First-principles data

Calculations on the band of the Hf-O stretch of O bonded to two Al and Hf (mixed with the Al-O stretch of O bonded to two Al and Hf; one mode per cell) at the reacting site before the step O-HfCl3* + H2O → O-HfCl2(OH)* + HCl (earlier: HfCl4 binds at O-H and loses Cl as HCl) on hydroxylated α-Al2O3(0001), with 15.3 bridging OH per nm² (1.4 nm² cell) with r2SCAN+rVV10 (remark: not checked against measurements) yield an out-of-plane IR intensity per cell of 120 km/mol.
Calculations on the vacancy–Ge complex (VAl–GeAl) in wurtzite aluminium nitride (charge +1, spin 3/2, about Cs symmetry, nucleus: Al with 4 N at 1.87 to 1.90 Å, 3.18 Å from the atom with the most spin, mean of 2 alike) with PBEsol on HSE06 geometries (remark: the isotropic part lacks core polarization) yield an a<sub>iso</sub>(²⁷Al) of -7.58 MHz and a b(²⁷Al) = (A<sub>∥</sub> − A<sub>iso</sub>)/2 of 0.28 MHz.
Calculations on the band of the Hf-N stretch of N bonded to two C and Hf (mixed with the N-C stretch of CH2 bonded to C and N; the lower in wavenumber of 2 such; one mode per cell) at the reacting site after the step Ge-H* + Hf(NEtMe)4 → Ge-Hf(NEtMe)3* + HNEtMe on H–Ge(100)(2×1) with one Ge–H bond per dimer atom (1.3 nm² surface cell) with PBEsol (remark: the product may have lower forms) yield a mean length of the bonds involved in the stretch of 2.006 angstrom.
Calculations on interstitial Be diffusion in rhombohedral lanthanum aluminum oxide (space group R-3c) (path: the lowest for long-range travel, charge +2) with PBEsol (remark: rough, as the host's stress is far from linear; a rival form or path lies close; not checked against measurements) yield a ΔV<sub>m</sub> (> 0 if the migration barrier rises under compression) of 1.2 Å³, a strain derivative of the migration barrier for biaxial strain in the (001) plane (tensile positive) of -83 meV/%, a lower limit over orientations of the slope of hopping barrier versus tensile strain, uniaxial loading along [100] of -249 meV/% and a max. dE_m/dε over orientations (uniaxial stress ∥ [100], tensile ε > 0) of 180 meV/%.
Calculations on an O atom (bonded to 1 In and 2 Ga; 1.95 Å from the defect) at interstitial H (charge +1; as a hydroxyl; nearest metals Ga at 2.5 Å, In at 2.6 Å, Ga at 2.7 Å, In at 2.9 Å and Ga at 2.9 Å) in amorphous mixed oxide of indium, gallium and zinc in the atomic proportions 2:3:1 with HSE06 on r2SCAN geometries (remark: such values missed their lab check; a learned potential made the glass) yield a C_Q (e²qQ/h) of ¹⁷O of -5.12 MHz.
With G0W0@ωB97X-D3(BJ)//ωB97X-D3(BJ), we obtain for gaseous GaOI (name: iodooxogallium) (remark: not checked against measurements) an ionisation energy of occupied level 2, counted from the highest, degenerate levels grouped of 11.5 eV, an ionisation energy of occupied level 3, counted from the highest, degenerate levels grouped of 11.5 eV, an ionisation energy of occupied level 4, counted from the highest, degenerate levels grouped of 14.4 eV, an ionisation energy of occupied level 5, counted from the highest, degenerate levels grouped of 22.5 eV, an ionisation energy of occupied level 6, counted from the highest, degenerate levels grouped of 25.5 eV and an ionisation energy of occupied level 7, counted from the highest, degenerate levels grouped of 27.8 eV.
With HSE06 ΔSCF on r2SCAN geometries, we obtain for an In atom (neighbours O at 2.11, 2.13, 2.17 and 2.23 Å; H at 1.79 Å; nearest metal Zn at 3.02 Å; 1.79 Å from the defect) at an O vacancy with one H 2.3 Å away (charge -1; as H on metal; the missing O was bonded to 3 In and 1 Ga; the metals nearest to the vacant site are In at 1.9 Å, In at 1.9 Å, Ga at 2.1 Å, In at 2.6 Å and Ga at 3.6 Å) in amorphous InGaZnO4 (remark: not checked against measurements; a learned potential made the glass; it may ionize in a larger cell; metals trap two of the electrons, and in HSE06 such forms are almost never as stable as charge +1; without the cell's charged background, about 0.2 eV higher per unit of positive charge) an In 3d binding energy relative to the average for indium in the defect-free film of 0.22 eV.
Calculations on a Ga dangling bond with two As and one O back-bond near the Al<sub>2</sub>O<sub>3</sub>/Ga-terminated GaAs(001) interface (0.8 Å into the GaAs from interface 1, the upper cation-terminated (001) face of GaAs against Al2O3, total charge 0, reaction: among the atoms of Ga• + HF, a step that breaks As-Ga, Al-O and F-H and forms Al-F) with LC-ωPBE + transition-state theory with a kT/h prefactor (remark: one path at one site in one model; a more direct path may be much lower; an end point may not be fully relaxed; not checked against measurements) yield a log10 of the ZPE-corrected reverse rate constant in s⁻¹ at 125 °C of -2.7 and a log10 of the ZPE-corrected reverse rate constant in s⁻¹ at 400 °C of 3.9.
With RPBE on rescaled r2SCAN geometries, we obtain for a freestanding 0.77-nm-diameter nanowire oriented along the [10-10] direction of Re (rhenium) (space group P6<sub>3</sub>/mmc) (15 atoms per unit cell) (remark: not checked against measurements) an energy ΔE above the bulk crystalline phase (T = 0 K) of 1.518 eV atom⁻¹ and an energy relative to bulk, normalised to the nominal surface area (T = 0 K) of 3.12 J m⁻².
With RPBE + harmonic transition-state theory on rescaled r2SCAN geometries and vibrations, we obtain for He migration by the interstitial mechanism in RuO2 (space group P42/mnm) (in the slowest direction, within the (001) plane) (remark: not checked against measurements; run without spin, though r2SCAN would give the crystal moments; rough, as the barrier is comparable to kT) a log10 diffusivity (m²/s, T = 100 °C) of -26.1, a log10 diffusivity (m²/s, T = 400 °C) of -17.4, a log10 diffusivity (m²/s, T = 800 °C) of -13.4, an Arrhenius activation energy E<sub>a</sub> of diffusion at 400 °C of 1.44 eV and a log10 of the diffusion pre-exponential factor D<sub>0</sub> (m²/s) at 400 °C of -6.7.
With RPBE on rescaled r2SCAN geometries, we obtain for the Mn-H pair (Mn on Mo's site and interstitial H) in Mo (space group Im-3m) (108-site supercell, 3.62 Å apart, sharing 1 host neighbour, H beside 4 Mo) (remark: not checked against measurements; the functionals find different magnetic states) a pair binding energy (positive when binding is favorable) of 0.028 eV.
With harmonic transition-state theory on optB88-vdW//rev-vdW-DF2, we obtain for the reaction Ru(tmm)(CO)3* → Ru(CH2C(CH)CH2)(CO)3* + H* on Al/Ru-terminated RuAl(110) (tmm: trimethylenemethane) (remark: the same calculation in rev-vdW-DF2 missed its lab check on barriers; a ligand is bound by another atom than usual) a log10 of the reverse rate constant in s⁻¹ at 300 °C, per site at unit coverages of -1.1.
With r2SCAN, we obtain for a Ga atom (bonded to 4 O; 3.64 Å from the defect) at an O vacancy (charge +2; the missing O was bonded to 3 In; nearest metals In at 2.2 Å, In at 2.3 Å, In at 2.4 Å, Ga at 3.6 Å and Ga at 3.8 Å) in amorphous In-Ga oxide (In:Ga = 3:1) (remark: such values missed their lab check; a learned potential made the glass; includes a lasting rearrangement of the glass; the sign means little, as η is near 1) a nuclear quadrupole coupling constant C_Q of ⁷¹Ga of -12.4 MHz and an asymmetry parameter η of the electric field gradient tensor of 0.97.
With HSE06 on r2SCAN geometries, we obtain for an O atom (bonded to 1 In and 3 Zn; 3.00 Å from the defect) at an O vacancy holding two H (charge +2; as one H on metal and a hydroxyl; the missing O was bonded to 3 In; nearest metals In at 1.9 Å, In at 2.3 Å, In at 2.7 Å, Zn at 3.3 Å and Zn at 3.4 Å) in amorphous oxide of In and Zn in the atomic ratio 1:1 (remark: such values missed their lab check; a learned potential made the glass; includes a lasting rearrangement of the glass) a C_Q (e²qQ/h) of ¹⁷O of -2.37 MHz.
Calculations on a bilayer of GaSe-type Ga2SSe (S-Ga-Ga-Se from the bottom) on GaSe in AbbA BccB stacking (sites lettered from the bottom, anions in capitals, strained to a common lattice) with LDA (remark: not checked against measurements) yield a vdW gap d<sub>vdW</sub> (atomic plane to atomic plane) of 3.030 angstrom, a potential step ΔV (upper minus lower vacuum) of 173.0 mV, an interlayer shear mode (SM) frequency for rigid layers of 15.4 cm⁻¹ and an interlayer breathing frequency ω<sub>LB</sub> in the rigid-layer model of 25.9 cm⁻¹.
Calculations on a Ga atom (bonded to 6 O; to 4 O without the defect; 2.66 Å from the defect) at interstitial H (charge -1; as a hydroxyl; nearest metals Ga at 2.5 Å, Ga at 2.7 Å, Ga at 3.1 Å, Ga at 3.3 Å and Ga at 3.3 Å) in amorphous oxide of Ga and Zn in the atomic ratio 2:1 with r2SCAN (remark: not checked against measurements; a learned potential made the glass; metals trap two of the electrons; includes a lasting rearrangement of the glass; without the cell's charged background, about 0.2 eV higher per unit of positive charge; with the core hole its sign may differ) yield an initial-state Ga 1s core-level binding energy shift relative to the Ga average in the defect-free film of 0.12 eV and a change in the atom's initial-state Ga 1s binding energy on introducing the defect of -0.64 eV.
With HSE06 on r2SCAN geometries, we obtain for an O atom (bonded to 1 In, 2 Ga and 1 Zn; 3.85 Å from the defect) at interstitial H (charge -1; as a hydroxyl; nearest metals Zn at 2.4 Å, In at 2.6 Å, In at 2.7 Å, In at 3.0 Å and In at 3.3 Å) in amorphous In-Ga-Zn oxide (In:Ga:Zn = 4:1:1) (remark: such values missed their lab check; a learned potential made the glass; metals trap two of the electrons, and in HSE06 such forms are almost never as stable as charge +1; includes a lasting rearrangement of the glass) a C_Q (e²qQ/h) of ¹⁷O of 3.38 MHz.
With r2SCAN, we obtain for an O atom (bonded to 3 In; 3.44 Å from the defect) at an O vacancy (charge +2; the missing O was bonded to 3 In; nearest metals In at 2.2 Å, In at 2.4 Å, In at 2.6 Å, In at 3.0 Å and In at 3.4 Å) in In<sub>2</sub>O<sub>3</sub> in the amorphous phase (remark: such values missed their lab check; a learned potential made the glass) a C_Q (e²qQ/h) of ¹⁷O of 3.96 MHz and an asymmetry parameter η of the electric field gradient tensor of 0.32.
Calculations on the reaction O-H* + Si2Cl6 → O-Si(SiCl3)Cl2* + HCl (first ligand exchange; SiCl3 = trichlorosilyl) on hydroxylated anatase-phase TiO<sub>2</sub> (001), terminal OH site density 4.7 per nm² (1.28 nm² supercell) with rev-vdW-DF2//r2SCAN+rVV10 (remark: not checked against measurements) yield a reaction energy at the most stable site found, from separated reactants to separated products of -0.52 eV.
Calculations on an intermediate formed when TaI<sub>5</sub> undergoes gas-phase ligand exchange with TiCl<sub>4</sub> to yield TaClI<sub>4</sub> and TiCl<sub>3</sub>I (singlet state, after bond formation but before bond cleavage) with r2SCAN-D4//ωB97X-D3(BJ) (remark: not checked against measurements) yield an enthalpy minus the summed enthalpies of the isolated reactants, all at 298 K of -8.8 kJ/mol.
Calculations on Si-N bond breaking by HF(aq) in SiCN modeled as a SiF<sub>3</sub>-NHCH<sub>3</sub> cluster (with 3 extra explicit water molecules and 1 M etchant, via an associative route) with DLPNO-CCSD(T)/CBS//B3LYP-D4 plus ωB97M-V/SMD solvation (remark: this method missed its lab check; ωB97M-V's Si-N barriers are far below those from measured etch rates) yield a Gibbs energy of activation at 25 °C taken as the largest increase from the reactants or any preceding minimum of 83.7 kJ/mol and a log10 of the Eyring rate constant per bond (s⁻¹) at 25 °C and 1 M etchant of -1.9.
Calculations on a Cl atom (bonded to Cl) of intact adsorbed Cl2 on pristine GaAs(110) (at a coverage of 0.74/nm²) with r2SCAN ΔSCF on r2SCAN+rVV10 geometries (remark: not checked against measurements; at best metastable, as a reacted form is lower; less sure, as electrons probably drifted into a level that the hole pulls down) yield a Cl 2p3/2 core-electron binding energy shift (ΔCEBE) relative to Cl bound to Cl in an isolated Cl<sub>2</sub> molecule of -6.38 eV and a final-state part of ΔBE(Cl 2p3/2) vs. Cl bonded to Cl in Cl<sub>2</sub>(g) of -4.23 eV.
With RPBE//rev-vdW-DF2, we obtain for SiH<sub>3</sub>OCH(CH<sub>3</sub>)<sub>2</sub>(ads) → SiH<sub>2</sub>OCH(CH<sub>3</sub>)<sub>2</sub>(ads) + H(ads) on Ti<sub>5</sub>Si<sub>3</sub>(0001) with mixed Si/Ti termination (remark: the saddle has no imaginary mode on a rigid slab; the program warned about an electronic state; the barrier may be too low, as DFT didn't follow the whole path; it probably has a faster way to split; the saddle is mainly another motion than the bond's breaking) an E<sub>a</sub>,app (from the gas-phase reactant) of -1.33 eV.
With PBEsol ΔSCF on HSE06 geometries, we obtain for an O atom (bonded to 3 Hf at 1.98 to 2.16 Å; 1.6 Å from the defect's centre; 0.9 Å into the amorphous HfO2 from the SiO2/HfO2 interface nearest the channel's upper face) at an O vacancy (charge 0; 1.6 Å into the amorphous HfO2 from the SiO2/HfO2 interface nearest the channel's upper face) in a stack of HfO<sub>2</sub>/SiO<sub>2</sub>/Si(001) (remark: atoms' shifts narrowly missed their lab check; one small model of the interface; atoms move off their sites; the defect has rebonded away from its first site; a final state kept from drawing electrons into an empty level; includes this model's interface dipole) a shift in the oxygen 1s binding energy from its average in the interior of the amorphous SiO<sub>2</sub> on the channel's upper face in the structure without the defect of -1.37 eV, an initial-state term of the O 1s binding-energy shift relative to the average line in the amorphous SiO<sub>2</sub> on the channel's top face without the defect of -0.14 eV and a final-state part of the O 1s CLS referenced to the defect-free amorphous SiO<sub>2</sub> mean line on the channel's upper face of -1.23 eV.